With GGA-PBEsol, we obtain for MnZrO3 (space group #148) (uniaxial [1-100] strain of -1.6%) a net magnetization of 0.00 μ_B/atom. Calculations on MnCoNi6 (space group #123) ((001)-plane biaxial strain: +1.6%) with GGA-PBEsol yield a strain perpendicular to the (001) plane of -1.830 %. Calculations on La5Sn3 (space group #193) with GGA-PBE yield an electronic density of states near the Fermi level (within about 0.4 eV) of 1.098 states/eV per atom. Calculations on ordered Sn0.25Si0.75 (space group #42) ((010)-plane biaxial strain: +1.5%) with GGA-PBEsol yield a V/N of 24.9 Å^3/atom. With PW91, we obtain for fcc cobalt metal a net magnetization of 1.66 μ_B/atom. In the lab, it shows a saturation moment per atom of 1.7 μB (close-packed cubic). Calculations on Ag3Cu5O4 (space group #8) (uniaxial [001] strain of +1.6%) with GGA-PBEsol yield a longest O–neighbour distance in the first coordination sphere of 1.841 angstrom and a mean ε_trans of -0.808 %. With PBE+D3(BJ), we obtain for ordered AlSe0.75S0.25 (space group #156) ((0001)-plane biaxial strain: +0.8%) a V/N of 24.0 Å^3/atom. With GGA-PBEsol, we obtain for Ga3AlAs4 (space group R3m) (+2% uniaxial strain along [1-100]) a V/N of 23.0 Å^3/atom. With r²SCAN, we obtain for ordered Si0.5Ge0.25Sn0.25 (space group #160) (uniaxial [1-100] strain of +1.6%) a ΔE vs. the undeformed cell of 2.307 meV atom⁻¹ and an axial stress under uniaxial loading (tensile positive) of 1.926 GPa. With SevenNet-l3i5 (machine-learned potential), we obtain for ordered LiTa0.5Nb0.5S3 (space group #146) a lowest zone-centre optic mode frequency (negative when imaginary) of 49.58 cm^-1. With PW91, we obtain for Ti2InN MAX phase (external pressure of 6 GPa) an electronic density of states near the Fermi level (within about 0.2 eV) of 0.508 states/eV per atom. With DFT-LDA, we obtain for TiNiCuAl (space group #99) a net magnetization of 0.00 μ_B/atom. With PBE+D3(BJ), we obtain for ordered In0.5Ga0.5Se0.5Te0.5 (space group #160) ((0001)-plane biaxial strain: -1.5%) a V/N of 29.0 Å^3/atom. With GGA-PBE, we obtain for a 2D sheet of ZrSe2 (zirconium(IV) selenide) an ionisation energy of 5.62 eV. With r²SCAN, we obtain for a sheet of Ta2W2MoS10 a work function φ of 5.91 eV. With GGA-PBEsol, we obtain for CoFe (space group #65) (uniaxial ε_[001] = +1%, ε⊥ = 0) (remark: doubtful) an electronic density of states near the Fermi level (within about 0.2 eV) of 0.909 states/eV per atom, a mean Fermi velocity ⟨vF⟩ of 3.458 10⁵ m/s, a largest local spin magnetic moment μ_spin of 2.530 μB and a ΔE vs. the undeformed cell of 1.142 meV atom⁻¹. In experiments on unstrained Fe0.5Co0.5 (alloy), the ordered moment is 2.9 μB (for Fe, neutron diffraction).